First-principles data

[BEEF-vdW] tetragonal Ag2CuSiO4 in I-4: magnetic moment per atom = 0.12 μB/atom
[mTASK] trigonal MnNiTe2O8 in P-3m1: magnetic moment per atom = 0.25 μB/atom
[PBEsol+U] rhombohedral Y2MnZrS6 in R3, spins parallel: magnetic moment per atom = 0.50 μB/atom
[GAM] monoclinic MnWCo3 in Cc, on the lattice of TaWCo3: magnetic moment per atom = 1.26 μB/atom
[HSE06] Rh4Co2In2BC in I4/mmm: magnetic moment per atom = 0.33 μB/atom
[PBEsol] orthorhombic YCo2Zn in Pmma: magnetic moment per atom = 0.52 μB/atom
[HSE06] Ru4Ag2CuNi5 in Cm, Cm order with 22% unlike pairs: magnetic moment per atom = 1.07 μB/atom
[optB86b-vdW] orthorhombic PuIn2 in Cmmm, +2.25% biaxial strain in the (100) plane (remark: not the ground state): magnetic moment per atom = 0.00 μB/atom
[LDA] BaCrS2 in P4/nmm: magnetic moment per atom = 0.94 μB/atom
[BEEF-vdW] Pd4PtNi5 in C2/m: magnetic moment per atom = 0.53 μB/atom
[PBEsol] tetragonal ScTi2Cr3 in P4/mmm, +3.6% biaxial strain in the (001) plane, other dimensions held (remark: doubtful): magnetic moment per atom = 0.00 μB/atom
[r2SCAN] tetragonal Fe4Pd4Pt5 in I4/m: magnetic moment per atom = 1.28 μB/atom
[LDA+U] tetragonal CdCrSi4O10 in P4/ncc, on the lattice of MgCrSi4O10: magnetic moment per atom = 0.25 μB/atom
[TASK] ZrMn4In in F-43m, spins up-up-down-down: magnetic moment per atom = 0.00 μB/atom
[r2SCAN] tetragonal Ta2Co12AlGa in I4/mmm: magnetic moment per atom = 0.72 μB/atom
[PBEsol] hexagonal Na6CuS4 in P63mc: magnetic moment per atom = 0.08 μB/atom